DFT results

Within DFT (r2SCAN), interstitial Sb in amorphous TaC (largest interstitial voids as initial sites, relaxed, arithmetic mean over sites) (remark: a learned potential made the glass) is found to have a Q_B(Sb), relaxed site of -0.33 e, a Bader atomic volume of Sb in the relaxed resting position of 22.5 Å^3, a local moment on the Sb atom at its resting site of 0 Bohr magnetons and a shortest interatomic distance from Sb after relaxation of 2.52 angstrom.

A Sb atom (in HIOSb; bonded to O and I, and to O of the surface) of the adsorbed product of the step O-SbI2* + H2O → O-SbI(OH)* + HI (earlier: SbI3 binds at O-H and loses I as HI) on α-cristobalite SiO2(101) with 4.9 single silanols per nm² (coverage 0.61 per nm²) was studied in r2SCAN on r2SCAN+rVV10 geometries (remark: the product may have lower forms), where its net Bader charge of the antimony atom in the ground state equals 1.71 e.